DFT results

- SiBrI3 adsorbed on Si-terminated TiSi(210) (axes b < c < a): rev-vdW-DF2 (remark: an adsorbate has partly split; some starts fell apart, so it may be short-lived) shortest bond from adsorbate Si to surface Si 2.69 Å, shortest bond from adsorbate I to surface Ti 2.73 Å, Br-Si bond length within the adsorbate 2.31 Å, longest Si-I bond length within the adsorbate 2.98 Å
- reactant complex of the gas-phase ligand exchange CoCp2 + AlCl3 → CoCpCl + AlCpCl2, doublet state: r²SCAN-D4//ωB97X-D3(BJ) (remark: not checked against measurements) enthalpy at 298 K relative to the separated reactants -92.9 kJ/mol
- uncovered (111) face of CoSi₂ with a terminal silicon–cobalt–silicon trilayer, C atom (bonded to 3 H and N; one of 8 alike) of intact adsorbed Zr(NMe2)4, θ = 0.91 nm⁻²: r²SCAN ΔSCF on r²SCAN+rVV10 geometries (remark: not checked against measurements) core-level C 1s binding-energy shift (relative to C bonded to 3 H and N in gaseous Zr(NMe2)4, after adding the adsorbate-free surface's work function) -0.11 eV, initial-state part of the C 1s shift (relative to C bonded to 3 H and N in gaseous Zr(NMe2)4, after adding the adsorbate-free surface's work function) 1.96 eV, final-state (screening) part of the C 1s shift (relative to C bonded to 3 H and N in gaseous Zr(NMe2)4, after adding the adsorbate-free surface's work function) -2.07 eV
- monoclinic ZrO₂, space group P21/c, with Ga on 3.12% and Ta on 3.12% of cation sites, stress-free, Zr₃₀GaTaO₆₄ SQS supercell, one configuration: LDA (remark: not checked against measurements) mean optical permittivity 5.31
- (001) slab in vacuum with 6 cation layers cleaved from bulk θ-Al₂O₃ (space group C2/m), Miller indices referred to a 11.8 × 2.9 × 5.6 Å cell, 2×1 surface cell, 2 HF adsorbed per 34 Å² cell on each surface: r²SCAN+rVV10 (remark: not checked against measurements) mean bond length of OH bound to 2 cations (at the surface) 1.84 Å, mean Bader charge of OH bound to 2 cations (at the surface) -0.83 e
- NiSi (Pnma), MnP-type structure, axes b < a < c, in tension along [100], other stresses relaxed: r²SCAN (remark: this method missed its lab check; not well converged with the k-mesh, so an early peak may not be real; the crystal gives way abruptly) ideal tensile strength (first peak of the true stress) 5.26 GPa
- dissociation of an isolated IrOF₃ molecule into IrOF₂ and F⁻ upon capture of a free electron: PBE0-D3(BJ)//ωB97X-D3(BJ) (remark: not checked against measurements) thermochemical threshold energy at 0 K -0.39 eV
- CHCHC(O)CHCCHC on Ru(0001): r²SCAN+rVV10//rev-vdW-DF2 (remark: the same calculation in rev-vdW-DF2 missed its lab check) formation energy (against CH4(g), H2O(g) and H2(g)) 6.95 eV
- bare GaN(10-10), surface Ga atom (bonded to 3 N, and to Cl of the adsorbate; 0.1 Å above the adsorbate-free surface's top heavy atom) beside reacted BCl3 (split into BCl2 (on N) and Cl (on Ga)), coverage 1.01 per nm²: PBEsol ΔSCF on r²SCAN+rVV10 geometries (remark: its lab check passed, but had no case like this; its calibration, in a metal, may not carry over; other products may be lower) core-level Ga 2p3/2 binding energy (from the vacuum level of the adsorbate-free surface, calibrated to one measured line) 1121.47 eV
- V adatom on a free-standing 1T-SnS₂ monolayer containing a single top-layer S vacancy: r²SCAN+rVV10 (remark: not checked against measurements; assumes that the spin changes freely) barrier to pass through the sheet from its deepest site 2.71 eV
- beta-silicon nitride, C_Si–Al_Si center, charge 0, spin 1/2, about C1 symmetry, nucleus: Si with 4 N at 1.72 to 1.74 Å, 1.72 Å from the atom with the most spin, the lower in isotropic coupling's size of 2 such: r²SCAN on HSE06 geometries net spin on the atom (in its Voronoi cell) 0.008 electrons
- iridium monosilicide (IrSi) (Pnma), free-standing 0.83 nm thick (100) film, atomic layers: 9, termination: Si on Ir (both faces), unrelaxed first interlayer spacing: 1.00 Å, temperature: 300 K, current direction: [010]: RPBE on rescaled r²SCAN geometries (remark: not checked against measurements) ballistic conductance per width 6.03 G₀/nm, ballistic conductance per cross-sectional area 0.556 ×10¹⁵ S/m², ratio to the bulk's ballistic conductance per area 0.823, ratio to the bulk's conductivity (at the same constant relaxation time) 0.580
- HfCl₄ on the AlN(0001) surface with 3/4 ML OH and 1/4 ML H₂O on the top Al atoms, coverage 1.00 × 10¹⁴ cm⁻², molecular state: r²SCAN+rVV10 (remark: the slab has an unscreened polarization field; the surface is metastable, as it has a lower form; at best metastable, as a reacted form is lower in r2SCAN+rVV10; a bond of the surface opens) deformation energy of the surface 2.22 eV, deformation energy of the adsorbate 3.75 eV, interaction energy of the deformed adsorbate and surface -8.24 eV, nonlocal dispersion term of the adsorption energy -0.55 eV, zero-point energy change on adsorption 0.03 eV, highest harmonic wavenumber of the adsorbate 319 cm-1
- gas-phase reaction Al(CH3CH(CH2)CH3)2Cl → AlH(CH3CH(CH2)CH3)Cl + CH3C(CH2)CH3: PBE0-D3(BJ) (remark: the same calculation in ωB97M-V missed its lab check on main-group barriers; the saddle lies below the separated products) activation enthalpy at 298 K (one step) 104.5 kJ/mol, activation entropy at 298 K and 1 bar (one step) -14 J/(mol K)
- dissociative attachment of a free electron to TaH₄ (gas phase, products TaH₃⁻ and H): B2GP-PLYP-D3(BJ)//ωB97X-D3(BJ) (remark: not checked against measurements) thermochemical threshold energy at 0 K 2.21 eV
- non-crystalline TiO₂ with 4.1 surface OH groups per square nanometer, reaction HfCl4 → HfCl3* + Cl*, 1.46 nm² periodic slab, gas held at 10 Pa: transition-state theory on r²SCAN+rVV10 (remark: this method missed its lab check on sticking probabilities; one patch of a glass that a learned potential made) log10 of the prefactor of the reaction from the adsorbed state in s⁻¹ (250 °C) 12.2, log10 of the rate constant of the reaction from the adsorbed state in s⁻¹ (250 °C) 6.8